Computed values

Crystal; Case; Functional; Remark; Ionization potential [eV]
WSSe; two-dimensional (2D) nanosheet; WC; doubtful; 5.24
CrSiTe3; sheet, +3% biaxial strain in its plane; HSE06; -; 5.74
GeSb₂Se₄; two-dimensional (2D) nanosheet; LDA; doubtful; 4.85
TiSeTe; two-dimensional (2D) nanosheet; RPBE; doubtful; 5.30
NbOBrI; two-dimensional (2D) nanosheet, under an in-plane biaxial strain of +3%; SCAN; -; 5.55
CdTiCl₆; two-dimensional (2D) nanosheet, under an in-plane biaxial strain of +2.4%; PBE; -; 7.96
BiAsSe₂Te; two-dimensional (2D) nanosheet; PBE; -; 5.62
SnZrS₄; two-dimensional (2D) nanosheet; HSE06@PBE; -; 7.12
CrGaS₂Br₂; two-dimensional (2D) nanosheet; RPBE; -; 6.19
HfSSe; sheet, on the lattice of PtSSe; HSE06; -; 6.10
MoTe₂; two-dimensional (2D) nanosheet, under an in-plane biaxial strain of +6%; PW91; -; 5.09
BiSb₃Se₂Te₄; two-dimensional (2D) nanosheet, uniaxial strain of +1.6% in the sheet plane, transverse to the shortest primitive vector; PBEsol; -; 5.04
ordered Mg₀.₅Cd₀.₅Cl₂; two-dimensional (2D) nanosheet, uniaxial strain of -1% in the sheet plane, transverse to the shortest primitive vector; PBEsol; -; 7.90
GaS; two-dimensional (2D) nanosheet, uniaxial strain of -0.75% in the sheet plane, transverse to the shortest primitive vector; PBE+SOC; -; 6.28
MoSSe; two-dimensional (2D) nanosheet, under an in-plane biaxial strain of +1%; vdW-DF-cx; doubtful; 5.32
ScSbSeTe2; sheet; LDA; doubtful; 5.05
CdZn3O4; sheet; HSE06; doubtful; 6.22
GaSe; two-dimensional (2D) nanosheet; PBEsol; -; 5.85
Cu2WS4; sheet, +4% uniaxial strain in its plane, at right angles to a shortest lattice vector, other dimensions held; HSE06; -; 6.50
ordered InSe₀.₅S₀.₅; two-dimensional (2D) nanosheet, +4.8% uniaxial strain along the shortest lattice vector; vdW-DF-cx; doubtful; 6.14
MoO3; sheet, +2% biaxial strain in its plane; PBE; -; 8.62
ordered SnS₁.₂₅Se₀.₇₅; two-dimensional (2D) nanosheet, uniaxially strained in-plane by +1%, normal to a shortest lattice vector, remaining dimensions unchanged; LDA; doubtful; 6.31
CdSn₃O₄; two-dimensional (2D) nanosheet; PBEsol; doubtful; 4.51
ordered ZrSe₁.₅S₀.₅; two-dimensional (2D) nanosheet, under an in-plane biaxial strain of -1.5%; MS2; -; 5.88